Calculated properties

| Crystal | Symmetry | Theory | Lattice parameter a [angstrom] | Unit cell dimension b [angstrom] | c [angstrom] |
|---|---|---|---|---|---|
| lithium cobalt chromium oxide Li2CoCr3O8 | P-1, #2 | PBE+U | 5.751 | 5.792 | 5.859 |